Calculated properties

PBEsol (partly with r2SCAN force constants) + T-matrix and Boltzmann transport predicts that substitutional tungsten on the aluminum site in B3 aluminum antimonide (charge state +1, 2 unpaired electrons, free-carrier scattering neglected, defect concentration 1 × 10²⁰ cm⁻³, T = 300 K, RTA) (remark: the same calculation in r2SCAN missed its lab check on dopants that give free carriers; the defect's scattering is probably a little low; leaves out scattering by the defect's spin or reorientation) has a frequency below which phonons carry 50% of the heat of 0.98 THz and a MFP below which phonons contribute 50% of the lattice thermal conductivity of 250 nm. hybrid DFT (HSE06) predicts that substitutional calcium on the aluminum site next to a nitrogen vacancy in 2H-aluminum nitride (total spin moment of 0 μB in the 0 charge state and 1 μB in the -1 charge state) (remark: such barriers missed their lab check, and real ones can be far lower) has a Marcus electron-capture barrier, q = 0 of 0.01 eV. CCSD(T)//ωB97X-D3(BJ) gives the gas-phase ion-pair formation e⁻ + Nb(NtBu)F → Nb(NtBu)⁺ + F⁻ + e⁻ (remark: not checked against measurements; some of this molecule's thresholds have a large triples correction) an E$_{th}$ (thermochemical, 0 K) of 9.15 eV. r2SCAN+rVV10 with HSE06 band edges gives phosphorus at an interstitial site in ordered Ga$_{0.5}$Al$_{0.5}$Sb (space group No. 115) (ordered alloy, elemental reference states for all atomic chemical potentials) (remark: a lower state may be missing; not checked against measurements) an energy of defect formation with the Fermi level at the gap centre of 2.32 eV and an equilibrium charge state for a mid-gap Fermi level of -1 e. RPBE predicts that Al self-diffusion along the coincidence interface of Al(111) with N-terminated TiN(111) (13:12 lattice match, 16.1° rotation, strains of -1.7% and -1.7% in TiN) (remark: the same calculation in r2SCAN missed its lab check; an idealized interface; the clean interface may be only metastable) has a V_Al formation energy of 0.26 eV and a SIA formation energy of Al of 1.64 eV. DFT-PBEsol predicts that polar orthorhombic ZrO$_{2}$ (space group Pca2_1) with 6.25% of the cations replaced by Y and 3.12% by W (stress-free, one Zr$_{29}$Y$_{2}$WO$_{64}$ SQS, homogeneous ferroelectric reversal along the tetragonal-mediated path) (remark: not checked against measurements) has an energy difference between the reversed and initial states at fixed dopant positions of -5.2 meV per formula unit and a spontaneous polarization P$_{s}$ (half the switched charge along c) of 53.2 μC/cm2. RPBE//r2SCAN+rVV10 predicts that the etch step *Ga + *PH2 + HF(g) → *Ga-F + PH3(g) (HF turning PH2 into PH3; once the site has reacted with 2 HF) on bare (110)-oriented GaP substrate (simulation box with 1.25 nm² in-plane area) (remark: not checked against measurements) has an adsorption energy ΔE$_{ads}$ of the unreacted species (more negative = more strongly bound) of -0.31 eV, an E(separated products) − E(separated reactants) of 0.10 eV, a reaction energy ΔE at the most favourable site found (isolated reactants to isolated products) of -0.24 eV and a final-state energy relative to the separated reactants (products still adsorbed) of -0.19 eV. DFT (r2SCAN) predicts that B/Lu co-substituted wurtzite AlN with cation-site fractions of 16.7% B and 16.7% Lu (zero stress, one Al$_{32}$B$_{8}$Lu$_{8}$N$_{48}$ SQS supercell, best unconstrained minimum-energy path found for switching 48 f.u.) (remark: not checked against measurements) has an energy barrier for polarization reversal of 30.1 meV per formula unit. RPBE//r2SCAN+rVV10 gives the etch step (*Ge)(*GeH)GeF2 + F(g) → (*GeH)GeF3 + *Ge• (F• breaking the Ge-Ge back bond; once the site has reacted with 1 HF) on Ge(110), with one H on each top Ge atom (1.36 nm² cell) (remark: not checked against measurements) an energy of the product relative to the separated reactants of -3.65 eV. HISS predicts that a Ga vacancy near the interface of amorphous HfO2 on amorphous InGaZnO4 (1.0 Å into the amorphous InGaZnO4 from interface 1) (remark: one site in one model; includes a wider rearrangement of the stack; an unsure charge correction; a broken-symmetry spin state; the same calculation in HSE06 missed its lab check) has a (+4/0) charge transition level above the VBM of amorphous InGaZnO$_{4}$ of 1.79 eV. r2SCAN on HSE06 geometries gives substitutional titanium on the hafnium site next to lithium at an interstitial site in m-hafnia (charge 0, spin 1/2, about C1 symmetry, nucleus: Hf with 7 O at 2.06 to 2.26 Å, 3.39 Å from the atom with the most spin) a spin density integrated over the atom's Voronoi cell of 0.004 electrons. RPBE//rev-vdW-DF2 predicts that the reaction Rh(Me-amd)(CO)2* → Rh(CO)2* + Me-amd* on Rh(111) precovered with 5.1 C2H5 per nm² (1.57 nm² cell, Me-amd: N,N'-dimethylacetamidinate) (remark: a ligand is bound by another atom than usual; no saddle, and the path may rise further; the reactant is unbound in this method, so this means little) has a top of the proposed energy profile, referenced to the adsorbed reactant of 2.04 eV. harmonic transition-state theory on optB88-vdW//rev-vdW-DF2 gives Cl loss from adsorbed AlCl3 to give AlCl2* and Cl* on the Al/Sc termination of Al3Sc(111) in the presence of preadsorbed Sc (10.3 atoms nm⁻²) (surface cell area 1.16 nm²) (remark: the same calculation in rev-vdW-DF2 missed its lab check on clean surfaces' barriers; the program warned about an electronic state; an adsorbed state may be short-lived; it may split as it lands; the surface itself rearranges; may be too fast, as any rise to the separated fragments isn't counted) a log10 of the forward rate coefficient in s⁻¹ at 200 °C of 11.2, a log10 of the forward rate coefficient in s⁻¹ at 300 °C of 11.5 and a log10 of the forward rate coefficient in s⁻¹ at 400 °C of 11.7. binary-encounter-Bethe (BEB) theory on G0W0 levels//ωB97X-D3(BJ) gives gaseous ZrCl2(OiPr) (name: dichloro(isopropoxo)zirconium) (remark: not checked against measurements) an electron-impact ionization rate constant (Maxwellian EEDF, T$_{e}$ = 2 eV) of 7.1e-16 m³/s, an electron-impact ionization rate constant (Maxwellian EEDF, T$_{e}$ = 3 eV) of 5e-15 m³/s, an electron-impact ionization rate constant (Maxwellian EEDF, T$_{e}$ = 5 eV) of 3.1e-14 m³/s and an electron-impact ionization rate constant (Maxwellian EEDF, T$_{e}$ = 10 eV) of 1.6e-13 m³/s. HSE06 on r2SCAN geometries gives an O atom (of a hydroxyl; neighbours Zn at 1.87 Å (which has 4 O), Zn at 1.93 Å (4 O); H at 0.972 Å; 0.97 Å from the defect) at interstitial H (charge +1; as a hydroxyl; nearest metals Zn at 2.4 Å, Zn at 2.5 Å, Ga at 2.6 Å, Zn at 2.7 Å and Ga at 3.4 Å) in non-crystalline Ga-Zn oxide of metal composition Ga:Zn = 1:2 (remark: such values missed their lab check; a learned potential made the glass; includes a lasting rearrangement of the glass; the sign means little, as η is near 1) a nuclear quadrupole coupling constant C_Q of ¹⁷O of 6.37 MHz and an EFG tensor asymmetry of 0.95. LAK on r2SCAN geometries gives an O atom (bonded to 4 In; 2.64 Å from the defect) at an O vacancy holding one H (charge +1; as H on metal; the missing O was bonded to 3 In and 1 Zn; nearest metals In at 2.1 Å, In at 2.2 Å, Zn at 2.6 Å, In at 2.7 Å and Zn at 2.9 Å) in amorphous In-Ga-Zn oxide (In:Ga:Zn = 3:1:1) (remark: such values missed their lab check; a learned potential made the glass; the sign means little, as η is near 1) a nuclear quadrupole coupling constant C_Q of ¹⁷O of 2.75 MHz. DFT (r2SCAN) predicts that near-interfacial Zn_i defect in an a-HfO$_{2}$/a-InGaZn$_{4}$O$_{7}$ stack (5.9 Å into the amorphous HfO2 from interface 1, bonded to 5 O at charge +2) (remark: one site in one model; shallow levels aren't counted; includes a wider rearrangement of the stack) has a stable charge q between the valence and conduction band edges of a-InGaZn$_{4}$O$_{7}$ of 2 e. r2SCAN with a full core hole gives an O atom (of a hydroxyl; neighbours Ga at 1.88 Å (which has 4 O), Ga at 1.96 Å (5 O); H at 0.982 Å; 0.98 Å from the defect) at interstitial H (charge +1; as a hydroxyl; nearest metals Ga at 2.5 Å, Ga at 2.5 Å, Ga at 2.7 Å, Ga at 2.9 Å and Ga at 3.1 Å) in am-Ga$_{2}$O$_{3}$ (spectrum broadened by 1 eV, photon energies calibrated using the experimental ZnO peak) (remark: not checked against measurements; a learned potential made the glass) a X-ray absorption cross-section σ at O K-edge peak 1 of 4 of 1.03 Mb, an O K-edge XAS peak cross-section (peak 2 of 4) of 1.21 Mb, a maximum cross-section of the 3rd of 4 peaks in the O K-edge absorption spectrum of 0.56 Mb and an O K-edge absorption cross section at the 4th of 4 peaks of 0.55 Mb. r2SCAN ΔSCF on r2SCAN+rVV10 geometries gives a C atom (in C8H11O2Si; bonded to H and 2 C; one of 5 alike) of the adsorbed product of the step O-H* + SiPh(OMe)3 → O-SiPh(OMe)2* + MeOH on hydroxylated α-Al$_{2}$O$_{3}$(0001) surface with 15.3 bridging OH groups per nm² (adsorption density 0.73 nm⁻²) (remark: not checked against measurements; the product may have lower forms) a core-level C 1s binding-energy shift (relative to C bonded to H and 2 C in gaseous SiPh(OMe)3, a mean over 2 such atoms) of -0.76 eV, an initial-state part of the C 1s shift (relative to C bonded to H and 2 C in gaseous SiPh(OMe)3, a mean over 2 such atoms) of 0.01 eV and a final-state (screening) part of the C 1s shift (relative to C bonded to H and 2 C in gaseous SiPh(OMe)3, a mean over 2 such atoms) of -0.77 eV. DFT-PBEsol predicts that the band of the Si-H stretch of SiH bonded to three C (5 modes per cell) at the reacting site before the step Si-H* + Hf(NMe2)4 → Si-Hf(NMe2)3* + HNMe2 on H-passivated 4H-SiC(0001) with one H per top-layer Si atom (computational cell 1.0 nm² in area) has an intensity-weighted average harmonic wavenumber of 2117 1/cm. r2SCAN-D4//ωB97X-D3(BJ) predicts that the gas-phase dissociative ionization e⁻ + MgCp(NEt2) → Mg(NEt2)⁺ (rearranged) + Cp + 2 e⁻ (remark: not checked against measurements) has an E$_{th}$ (thermochemical, 0 K) of 10.08 eV. LAK on r2SCAN geometries gives an O atom (bonded to 1 In and 3 Zn; 3.62 Å from the defect) at interstitial H (charge -1; as a hydroxyl; nearest metals Zn at 2.5 Å, Zn at 2.6 Å, Ga at 2.7 Å, In at 2.7 Å and In at 2.8 Å) in amorphous phase of In-Ga-Zn-O with 5:1:6 cation stoichiometry (remark: such values missed their lab check; a learned potential made the glass; it may ionize in a larger cell; metals trap two of the electrons, and in HSE06 such forms are almost never as stable as charge +1; includes a lasting rearrangement of the glass) a nuclear quadrupole coupling constant C_Q of ¹⁷O of -2.43 MHz. HSE06-D3(BJ)//r2SCAN+rVV10 predicts that the reaction Sr* + 2 F* + 2 Zn(C2H5)2(g) → Sr vacancy + Sr(C2H5)2(g) + 2 ZnF(C2H5)(g) at a top Sr atom (originally bonded to 7 F) on SrF2(111) (1.29 nm² cell) (remark: r2SCAN+rVV10 missed its lab check on which materials etch) has an overall ΔE per removed atom of 9.85 eV. r2SCAN+rVV10 gives polar orthorhombic HfO$_{2}$ (space group Pca2_1) with 6.25% of the cations replaced by Y and 6.25% by Nb ((001)-oriented film at 0% biaxial strain, single Hf$_{28}$Y$_{2}$Nb$_{2}$O$_{64}$ special quasirandom structure, lowest unconstrained polarization-switching path found for 32 formula units) (remark: not checked against measurements) an energy barrier for polarization reversal of 39.1 meV per formula unit. PBEsol on r2SCAN geometries gives lithium diffusing by the vacancy mechanism in rhodium aluminide (space group No. 221) (substitutional on the Al site, paired with V_Al) (remark: not checked against measurements; activation energies built on it missed their lab check) a migration barrier in all three dimensions of 2.22 eV and a highest saddle-point energy for solute jumps, relative to the most stable solute–vacancy pair of 1.74 eV. RPBE on r2SCAN geometries gives dissolved Rh in Ru$_{2}$Al$_{3}$ (space group No. 139) (chemical-potential range limited by precipitation of the pure elements or by vacancies forming spontaneously, without other compounds as competing phases) (remark: the same calculation in r2SCAN missed its lab check; this route is in doubt) an equilibrium activation energy for diffusion by the Ru vacancy mechanism, relative to its most stable site (Ru-rich limit) of 5.25 eV, a Ru-rich equilibrium activation enthalpy of diffusion via V_Al, with its most stable site as the zero of energy of 3.71 eV, an Al-rich equilibrium activation enthalpy of diffusion via V_Ru, with its most stable site as the zero of energy of 3.57 eV and an equilibrium activation energy for diffusion by the Al vacancy mechanism, relative to its most stable site (Al-rich limit) of 7.64 eV. hybrid DFT (HSE06) gives the Si₂N dangling-bond center near the Si(001)–Si$_{3}$N$_{4}$ interface after H addition (d$_{int}$ = 0.1 Å (in a-Si$_{3}$N$_{4}$, from interface #2)) (remark: one site in one model; a lower structure may be missing; not checked against measurements) a dissociation energy for release of a free H atom, defect charge q = 0 in both initial and final states of 4.74 eV, a H binding energy with respect to the isolated atom, Fermi energy at the valence-band edge of Si (positive if binding is favourable) of 4.74 eV, a binding energy E$_{b}$ with respect to a free H atom (E$_{F}$ at Si mid-gap, E$_{b}$ > 0 if bound) of 4.23 eV and an energy required to remove H as a free atom with E$_{F}$ at the bottom of the Si conduction band of 3.67 eV. r2SCAN+rVV10 gives the reaction Si-CH3 + H2S → Si-SH + CH4 of one molecule with one Si-CH3 bond in hydrogenated amorphous silicon carbide (a-SiC:H, 42 at.% H, Si$_{40}$C$_{44}$H$_{60}$ cell) (at one 1.85 Å bond chosen for a low-lying TS, where the attacked Si has 4 C neighbors and the leaving C has 3 H and 1 Si, at 105°, 111° and 116° to the bond) (remark: this method missed its lab check on reaction energies; the glass is a bond-switching model) a G(products) − G(reactants) at 25 °C with the by-product in the gas phase and each gas at 1 bar of -0.62 eV, a G(products) − G(reactants) at 400 °C with the by-product in the gas phase and each gas at 1 bar of -0.56 eV and a G(products) − G(reactants) at 900 °C with the by-product in the gas phase and each gas at 1 bar of -0.48 eV. r2SCAN with semicore states gives an O atom (bonded to 3 In at 2.07 to 2.15 Å) in amorphous phase of In-Ga-Zn-O with 10:1:1 cation stoichiometry (sample 5, generated by quenching, no defect introduced) (remark: such values missed their lab check; a learned potential made the glass) a nuclear quadrupole coupling constant C_Q of ¹⁷O of 5.00 MHz. LAK with a full core hole on r2SCAN geometries gives an O atom (of a hydroxyl; neighbours In at 2.14 Å (which has 6 O), In at 2.31 Å (6 O), In at 2.46 Å (6 O); H at 0.977 Å; 0.98 Å from the defect) at interstitial H (charge +1; as a hydroxyl; nearest metals In at 2.6 Å, In at 2.7 Å, In at 2.8 Å, Ga at 2.8 Å and In at 2.9 Å) in amorphous phase of In-Ga-Zn-O with 3:1:2 cation stoichiometry (remark: such values missed their lab check; a learned potential made the glass) a change in oxygen K-edge X-ray absorption onset energy from that of the same atom without the defect of 2.19 eV and a centre-of-gravity shift of the O K-edge absorption spectrum with respect to the same atom in the defect-free cell of 1.11 eV. HSE06 on r2SCAN geometries gives an O atom (bonded to 3 In and 1 Ga; 3.10 Å from the defect) at an O vacancy holding one H (charge +1; as H on metal; the missing O was bonded to 4 In; nearest metals In at 2.0 Å, In at 2.2 Å, In at 2.2 Å, In at 2.3 Å and Ga at 3.3 Å) in amorphous In-Ga-Zn oxide (In:Ga:Zn = 3:2:1) (remark: such values missed their lab check; a learned potential made the glass; the sign means little, as η is near 1) a nuclear quadrupole coupling constant C_Q of ¹⁷O of 2.27 MHz. DFT (r2SCAN) gives substitutional selenium on the arsenic site next to substitutional silicon on the arsenic site in ZB gallium(III) arsenide (charge 0, Cs symmetry, local vibrational mode: the highest of 3) a proportion of the vibrational mode's kinetic energy localised on the silicon of the defect of 0.79, a mode KE fraction on one Ga (2.36 Å from defect Si) of 0.11, a fraction of the mode's kinetic energy on a Ga atom 2.37 Å from the defect's Si atom (larger fraction of 2 such atoms) of 0.04, a fraction of the mode's kinetic energy on a Ga atom 2.37 Å from the defect's Si atom (smaller fraction of 2 such atoms) of 0.04 and an angle between ⟨100⟩ and the displacement of the defect Si atom of 18 °.